beta-gallium oxide, As substitutional on O (AsO), on the O site with 3 Ga neighbours at a mean 1.87 Å, net spin 1 μB at charge +2 and 0 μB at charge +1, in a metastable form at charge +2 / DD-r2SCAN (remark: one charge is never the lowest (negative U); such values missed their lab check) / reorganisation energy λ for q = +2, starting at the q = +1 equilibrium geometry: 1.09 eV / Huang–Rhys factor S for relaxation in charge state +2 from the geometry of charge state +1: 33 / ħω_eff, charge state q = +2, along the +2/+1 configuration coordinate: 27 meV / reorganisation energy λ for q = +1, starting at the q = +2 equilibrium geometry: 1.32 eV / Huang–Rhys factor S for relaxation in charge state +1 from the geometry of charge state +2: 34 / ħω_eff, charge state q = +1, along the +2/+1 configuration coordinate: 33 meV
4H-silicon carbide, complex of a Ti substitutional on Si and a vacancy on the C sublattice (TiSi–VC), on the hexagonal site of C and the quasi-cubic site of Si, net spin 1 μB at charge -1 and 0 μB at charge -2 / r2SCAN (remark: such values missed their lab check) / reorganisation energy λ for q = -1, starting at the q = -2 equilibrium geometry: 0.41 eV / Huang–Rhys factor S for relaxation in charge state -1 from the geometry of charge state -2: 7.4 / ħω_eff, charge state q = -1, along the -1/-2 configuration coordinate: 47 meV / reorganisation energy λ for q = -2, starting at the q = -1 equilibrium geometry: 0.40 eV / Huang–Rhys factor S for relaxation in charge state -2 from the geometry of charge state -1: 7.2 / ħω_eff, charge state q = -2, along the -1/-2 configuration coordinate: 49 meV
zinc-blende Si0.5Ge0.5, Pd substitutional on Si (PdSi), an ordered alloy, net spin 0 μB at charge 0 and 1 μB at charge -1 / HISS (remark: the same atoms are lower as another defect; the spin is unsure; such values missed their lab check) / reorganisation energy λ for q = 0, starting at the q = -1 equilibrium geometry: 0.17 eV / Huang–Rhys factor S for relaxation in charge state 0 from the geometry of charge state -1: 15 / ħω_eff, charge state q = 0, along the 0/-1 configuration coordinate: 12 meV / reorganisation energy λ for q = -1, starting at the q = 0 equilibrium geometry: 0.16 eV / Huang–Rhys factor S for relaxation in charge state -1 from the geometry of charge state 0: 17 / ħω_eff, charge state q = -1, along the 0/-1 configuration coordinate: 10 meV
InGaZnO4 (P2/m), vacancy of In, with its cations ordered, on the In site with 6 O neighbours at a mean 2.19 Å, net spin 1 μB at charge -2 and 0 μB at charge -3 / HISS (remark: such values missed their lab check) / reorganisation energy λ for q = -2, starting at the q = -3 equilibrium geometry: 1.27 eV / Huang–Rhys factor S for relaxation in charge state -2 from the geometry of charge state -3: 40 / ħω_eff, charge state q = -2, along the -2/-3 configuration coordinate: 28 meV / reorganisation energy λ for q = -3, starting at the q = -2 equilibrium geometry: 1.38 eV / Huang–Rhys factor S for relaxation in charge state -3 from the geometry of charge state -2: 38 / ħω_eff, charge state q = -3, along the -2/-3 configuration coordinate: 33 meV
α-quartz silica, interstitial Fe atom (Fe(i)), net spin 3 μB at charge +1 and 4 μB at charge 0, in a metastable form at charge +1 / HSE06 (remark: such values missed their lab check) / reorganisation energy λ for q = +1, starting at the q = 0 equilibrium geometry: 3.52 eV
zircon-type hafnium silicate, P substitutional on Si (PSi), net spin 1 μB at charge 0 and 0 μB at charge -1 / r2SCAN (remark: one charge is never the lowest (negative U); it has rearranged away from the named sites; such values missed their lab check) / reorganisation energy λ for q = 0, starting at the q = -1 equilibrium geometry: 2.88 eV / reorganisation energy λ for q = -1, starting at the q = 0 equilibrium geometry: 2.08 eV
baddeleyite-type hafnium oxide, P substitutional on O (PO), on the O site with 4 Hf neighbours at a mean 2.20 Å, net spin 0 μB at charge +3 and 1 μB at charge +2, in a metastable form at charge +2 / r2SCAN (remark: it has rearranged away from the named sites; one charge is never the lowest (negative U); such values missed their lab check) / reorganisation energy λ for q = +3, starting at the q = +2 equilibrium geometry: 1.10 eV / Huang–Rhys factor S for relaxation in charge state +3 from the geometry of charge state +2: 37 / ħω_eff, charge state q = +3, along the +3/+2 configuration coordinate: 25 meV / ħω_eff, charge state q = +2, along the +3/+2 configuration coordinate: 25 meV
monoclinic zirconia (P21/c), Te substitutional on O (TeO), on the O site with 3 Zr neighbours at a mean 2.09 Å, net spin 1 μB at charge +3 and 0 μB at charge +2, in a metastable form at charge +3 / r2SCAN (remark: it has rearranged away from the named sites; one charge is never the lowest (negative U); such values missed their lab check) / reorganisation energy λ for q = +3, starting at the q = +2 equilibrium geometry: 0.81 eV / Huang–Rhys factor S for relaxation in charge state +3 from the geometry of charge state +2: 19 / ħω_eff, charge state q = +3, along the +3/+2 configuration coordinate: 33 meV / reorganisation energy λ for q = +2, starting at the q = +3 equilibrium geometry: 0.86 eV / Huang–Rhys factor S for relaxation in charge state +2 from the geometry of charge state +3: 21 / ħω_eff, charge state q = +2, along the +3/+2 configuration coordinate: 34 meV
wurtzite aluminum nitride (P63mc), complex of a Be substitutional on Al and a vacancy on the Al sublattice (BeAl–VAl), net spin 1 μB at charge +1 and 0 μB at charge 0, in a metastable form at charge +1 / r2SCAN (remark: the same atoms are lower as another defect; may be a broken-symmetry spin state; the spin is unsure; from an extrapolated curve; such values missed their lab check) / reorganisation energy λ for q = +1, starting at the q = 0 equilibrium geometry: 0.69 eV / Huang–Rhys factor S for relaxation in charge state +1 from the geometry of charge state 0: 13
c-silicon, complex of substitutional Au and an interstitial H atom (Au(Si)–H(i)), net spin 1 μB at charge -1 and 0 μB at charge -2 / DD-r2SCAN (remark: such values missed their lab check) / reorganisation energy λ for q = -1, starting at the q = -2 equilibrium geometry: 0.14 eV / Huang–Rhys factor S for relaxation in charge state -1 from the geometry of charge state -2: 8.9 / ħω_eff, charge state q = -1, along the -1/-2 configuration coordinate: 15 meV / reorganisation energy λ for q = -2, starting at the q = -1 equilibrium geometry: 0.14 eV / Huang–Rhys factor S for relaxation in charge state -2 from the geometry of charge state -1: 8.8 / ħω_eff, charge state q = -2, along the -1/-2 configuration coordinate: 16 meV
wurtzite zinc oxide, complex of a vacancy on the O sublattice and an interstitial H atom (V(O)–H(i)), net spin 1 μB at charge +2 and 0 μB at charge +1, in a metastable form at charge +1 / HSE06 (remark: one charge is never the lowest (negative U); the pair isn't bound at some charges; such values missed their lab check) / reorganisation energy λ for q = +2, starting at the q = +1 equilibrium geometry: 1.05 eV / Huang–Rhys factor S for relaxation in charge state +2 from the geometry of charge state +1: 64 / ħω_eff, charge state q = +2, along the +2/+1 configuration coordinate: 14 meV / reorganisation energy λ for q = +1, starting at the q = +2 equilibrium geometry: 1.12 eV / Huang–Rhys factor S for relaxation in charge state +1 from the geometry of charge state +2: 53 / ħω_eff, charge state q = +1, along the +2/+1 configuration coordinate: 18 meV
wurtzite GaN (P63mc), Os on Ga's site, net spin 0 μB at charge +1 and 1 μB at charge 0 / r2SCAN (remark: one charge would lose its carrier to a band; such values missed their lab check) / reorganisation energy λ for q = +1, starting at the q = 0 equilibrium geometry: 0.65 eV / Huang–Rhys factor S for relaxation in charge state +1 from the geometry of charge state 0: 25 / ħω_eff, charge state q = +1, along the +1/0 configuration coordinate: 22 meV / ħω_eff, charge state q = 0, along the +1/0 configuration coordinate: 21 meV / photoluminescence linewidth at 0 K for recombination of a valence-band hole with the defect in charge state 0: 0.37 eV
carbon (Fd-3m), vacancy (VC), net spin 3 μB at charge -1 and 2 μB at charge -2 / HSE06 (remark: such values missed their lab check) / reorganisation energy λ for q = -1, starting at the q = -2 equilibrium geometry: 0.10 eV / Huang–Rhys factor S for relaxation in charge state -1 from the geometry of charge state -2: 1.2 / ħω_eff, charge state q = -1, along the -1/-2 configuration coordinate: 80 meV / reorganisation energy λ for q = -2, starting at the q = -1 equilibrium geometry: 0.10 eV / Huang–Rhys factor S for relaxation in charge state -2 from the geometry of charge state -1: 1.2 / ħω_eff, charge state q = -2, along the -1/-2 configuration coordinate: 81 meV
A-type lanthanum oxide, vacancy on the O sublattice (VO), on the O site with 4 La neighbours at a mean 2.39 Å, net spin 0 μB at charge +2 and 1 μB at charge +1, in a metastable form at charge +1 / DD-r2SCAN (remark: such values missed their lab check) / reorganisation energy λ for q = +2, starting at the q = +1 equilibrium geometry: 1.10 eV / Huang–Rhys factor S for relaxation in charge state +2 from the geometry of charge state +1: 40 / ħω_eff, charge state q = +2, along the +2/+1 configuration coordinate: 22 meV / reorganisation energy λ for q = +1, starting at the q = +2 equilibrium geometry: 1.17 eV / Huang–Rhys factor S for relaxation in charge state +1 from the geometry of charge state +2: 42 / ħω_eff, charge state q = +1, along the +2/+1 configuration coordinate: 23 meV
diamond-cubic germanium, Bi-vacancy complex (BiGe–VGe), net spin 1 μB at charge 0 and 2 μB at charge -1 / HISS (remark: the spin is unsure; such values missed their lab check) / reorganisation energy λ for q = 0, starting at the q = -1 equilibrium geometry: 0.11 eV / Huang–Rhys factor S for relaxation in charge state 0 from the geometry of charge state -1: 11 / ħω_eff, charge state q = 0, along the 0/-1 configuration coordinate: 10 meV / reorganisation energy λ for q = -1, starting at the q = 0 equilibrium geometry: 0.14 eV / Huang–Rhys factor S for relaxation in charge state -1 from the geometry of charge state 0: 12 / ħω_eff, charge state q = -1, along the 0/-1 configuration coordinate: 11 meV
beta-silicon nitride, Se substitutional on N (SeN), on the N site with 3 Si neighbours at a mean 1.74 Å, net spin 0 μB at charge +1 and 1 μB at charge 0, in a metastable form at charge 0 / HSE06 (remark: one charge is never the lowest (negative U); such values missed their lab check) / reorganisation energy λ for q = +1, starting at the q = 0 equilibrium geometry: 1.72 eV / Huang–Rhys factor S for relaxation in charge state +1 from the geometry of charge state 0: 29 / ħω_eff, charge state q = +1, along the +1/0 configuration coordinate: 54 meV / ħω_eff, charge state q = 0, along the +1/0 configuration coordinate: 53 meV / photoluminescence linewidth at 0 K for recombination of a valence-band hole with the defect in charge state 0: 0.79 eV
corundum (alumina), interstitial Au atom (Au(i)), net spin 0 μB at charge +1 and 1 μB at charge 0, in a metastable form at charge 0 / HSE06 (remark: one charge is never the lowest (negative U); it has rearranged away from the named sites; such values missed their lab check) / reorganisation energy λ for q = +1, starting at the q = 0 equilibrium geometry: 2.03 eV / Huang–Rhys factor S for relaxation in charge state +1 from the geometry of charge state 0: 57 / ħω_eff, charge state q = +1, along the +1/0 configuration coordinate: 31 meV / ħω_eff, charge state q = 0, along the +1/0 configuration coordinate: 28 meV / photoluminescence linewidth at 0 K for recombination of a valence-band hole with the defect in charge state 0: 0.66 eV